crystal  case  method  remark  common logarithm of the net per-site reaction rate in s⁻¹ at 250 °C, competition from other reactions ignored  common logarithm of the net per-site reaction rate in s⁻¹ at 400 °C, competition from other reactions ignored  common logarithm of the net per-site reaction rate in s⁻¹ at 550 °C, competition from other reactions ignored
amorphous SiO2 with 4.1 OH per nm²  reaction O-H* + MoCl5 → O-MoCl4* + HCl at a full inhibitor layer of 1,3-dimethylimidazol-2-ylidene (bound by IMe + H* → C5H9N2*; 0.7 per nm²), 1.45 nm² cell, gas at 10 Pa  transition-state theory on r2SCAN+rVV10  not checked against measurements; one patch of a glass that a learned potential made; the slab has a lower form; with estimated vibrations  -6.1  -1.8  0.5